DFT results

Within HSE06 hybrid DFT, the W(Hf)–Va(O) center in monoclinic HfO2 (P21/c) (O site with Hf coordination number 3 and average bond distance 2.08 Å, supercell moment 2 μB for charge -2, 1 μB for charge -3) (remark: the spin is unsure) is found to have a transition level above valence band (-2/-3) of 5.01 eV and a transition level below conduction band (-2/-3) of 0.71 eV.
Within ωB97M-V//ωB97X-D3(BJ), the gas-phase adduct of BBr3 with (CH3)2NNH2 preceding protonolysis to BBr2NHN(CH3)2 and HBr (2S+1 = 1) (remark: not checked against measurements) is found to have an enthalpy at 298 K relative to the separated reactants of -146.8 kJ/mol.
Within LAK on r²SCAN geometries, an O atom (bonded to 1 Ga and 2 Zn at 1.84 to 1.96 Å) (the lower in coupling of 2 such) in a-Ga-Zn-O (cation ratio Ga:Zn = 1:1) (sample 5, generated by quenching, no defect introduced) (remark: such values missed their lab check; a learned potential made the glass) is found to have a quadrupole coupling C_Q of ¹⁷O of 4.63 MHz.
Within TASK, substitutional B on the C site with added H near the SiO2/4H-SiC{0001} interface (interface 1 (SiO2 on the silicon face, (0001), of 4H-SiC), 3.8 Å into the 4H-SiC) (remark: one site in one model; the passivant doesn't stay bonded at the defect; the same calculation in HSE06 missed its lab check) is found to have a transition level above valence band of 4H-SiC (0/-2) of 2.60 eV.
Within r²SCAN with HSE06 band edges, Bi on Ta's site in ferroelectric LiTaO3 (R3c) (remark: spin-orbit coupling matters here, and is left out; the host's gap is unsure) is found to have a transition level above valence band (0/-2) of 2.93 eV and a transition level below conduction band (0/-2) of 2.51 eV.
Within HSE06 on r²SCAN geometries, an In atom (bonded to 6 O; 2.54 Å from the defect) at interstitial H (charge -1; as a hydroxyl; nearest metals Zn at 2.4 Å, In at 2.4 Å, Zn at 2.4 Å, In at 2.5 Å and Zn at 2.9 Å) in amorphous In-Ga-Zn oxide (In:Ga:Zn = 5:1:6) (remark: such values missed their lab check, which had only other elements; a learned potential made the glass; the structure isn't a minimum in HSE06; it may ionize in a larger cell; metals trap two of the electrons, and in HSE06 such forms are almost never as stable as charge +1) is found to have a quadrupole coupling C_Q of ¹¹⁵In of 201 MHz.
Within r²SCAN with HSE06 band edges + a polaron self-interaction correction, a gadolinium dopant on a germanium site in argutite (GeO2) (remark: the host's gap may be too narrow; this method missed its lab check; 4f levels left out) is found to have a transition level above valence band (0/-1) of 0.84 eV and a transition level below conduction band (0/-1) of 2.92 eV.
An O atom (bonded to 1 In, 1 Ga and 2 Zn; to 1 Ga and 2 Zn without the defect; 2.81 Å from the defect) at interstitial H (charge -1; as H on metal; nearest metals Zn at 1.6 Å, Ga at 2.9 Å, In at 3.0 Å, Zn at 3.0 Å and In at 3.5 Å) in amorphous multicomponent oxide with In, Ga and Zn cations in a mole ratio of 2:1:2 was studied in r2SCAN meta-GGA (remark: not checked against measurements; a learned potential made the glass; usually not the lowest form at this charge; without the cell's charged background, about 0.2 eV higher per unit of positive charge; with the core hole its sign may differ), where its initial-state O 1s binding-energy shift (relative to its element's mean in the defect-free film) equals 0.29 eV and its initial-state O 1s binding-energy shift (relative to the same atom without the defect) equals -0.08 eV.
An In atom (neighbours O at 2.00, 2.11, 2.23 and 2.38 Å; H at 2.08 Å; nearest metal Zn at 2.88 Å; 2.03 Å from the defect) at an O vacancy holding one H (charge 0; as H on metal; the missing O was bonded to 3 In; nearest metals In at 2.0 Å, In at 2.0 Å, In at 2.3 Å, Zn at 2.8 Å and Zn at 3.0 Å) in amorphous In-Ga-Zn oxide (In:Ga:Zn = 4:2:3) was studied in r2SCAN meta-GGA (remark: a learned potential made the glass; it may ionize in a larger cell; this form is never the stable one in HSE06), where its net s spin on the atom (in its PAW sphere) equals 0.010 electrons, its net p spin on the atom (in its PAW sphere) equals 0.022 electrons and its net d spin on the atom (in its PAW sphere) equals 0.014 electrons.
Within LAK on r²SCAN geometries, crystalline GaSb (F-43m) containing 6.25 Te_Sb impurities per hundred Sb sites (1.1×10²¹ cm⁻³) (ordered neutral dopants, r2SCAN+rVV10 lattice parameters of the pristine host, spin-orbit coupling neglected) (remark: the same calculation in HSE06 missed its lab check; the sampled k-points may miss some valleys) is found to have a rise of the absorption edge (undoped host with as many electrons in jellium) of 0.605 eV, an optical effective mass (undoped host with as many electrons in jellium) of 0.211 m_e and a unscreened plasma energy (undoped host with as many electrons in jellium) of 2.68 eV.
Within HSE06 hybrid DFT, the Li(Ga)–H(i) center in β-Ga2O3 (Ga site with O coordination number 4 and average bond distance 1.84 Å, supercell moment 2 μB for charge +1, 1 μB for charge 0) (remark: the carrier changes its orbital on the way; from an extrapolated curve; such barriers missed their lab check, and real ones can be far lower) is found to have a classical capture barrier from the configuration-coordinate curves (electron capture at charge +1) of 0.60 eV.
Within LAK on r²SCAN geometries, an O atom (bonded to 4 In; 3.69 Å from the defect) at an O vacancy holding two H (charge +2; as one H on metal and a hydroxyl; the missing O was bonded to 2 In and 2 Zn; nearest metals Zn at 1.9 Å, In at 2.1 Å, Zn at 2.6 Å, In at 3.0 Å and In at 3.6 Å) in a-In-Zn-O (cation ratio In:Zn = 1:1) (remark: such values missed their lab check; a learned potential made the glass) is found to have a quadrupole coupling C_Q of ¹⁷O of -2.32 MHz.
Within DD-PBE0 on HSE06 geometries, the La(Zr)–H(i) center in ordered Hf0.5Zr0.5O2 (Pc) (ferroelectric orthorhombic phase with alternating (001) planes of Hf and Zr, q = -1, S = 1/2, near-C1 symmetry) (remark: this charge is never the stable one) is found to have a net spin on all the H atoms of 0.01 electrons, a net spin on all the Hf atoms of 0.11 electrons, a net spin on all the La atoms of 0.00 electrons, a net spin on all the O atoms of 0.30 electrons and a net spin on all the Zr atoms of 0.58 electrons.
polar orthorhombic (Pca21) Hf0.5Zr0.5O2 with Be on 3.12% of the cation sites and compensating vacancies on 1.56% of the O sites ((001) film at 0% biaxial strain, one quasi-random Zr16Hf15BeO63 cell, uniform polarization reversal with the polar and spacer layers swapping roles) was studied in r²SCAN+rVV10, where its mean travel of the anions relative to the cations equals 0.503 Å and its effective charge of an anion over its travel equals -2.02 e.
Within HSE06 on r²SCAN geometries, interstitial Na at the core of the 90° Shockley partial dislocation with C core atoms in SiC (F-43m) (Burgers vector 1/6⟨112⟩, line along ⟨110⟩, glide plane (111), core structure: glide set, with the double-period reconstruction, one defect per 12.3 Å of line) (remark: not checked against measurements) is found to have a most stable charge state (at the core, Fermi level at mid-gap) of 1 e and a most stable charge state (in the bulk, Fermi level at mid-gap) of 1 e.
Within HSE06 hybrid DFT, an As dangling bond backed by one each of As, Ga and In, with an OH group added, near the interface of Al2O3 on As-terminated In0.5Ga0.5As(001) (in the In0.5Ga0.5As layer, 1.3 Å from its lower arsenic-terminated (001) boundary with Al2O3 (interface 2)) (remark: one site in one model; the passivant also bonds to other atoms) is found to have a net spin moment (charge state 0) of 0.00 μB.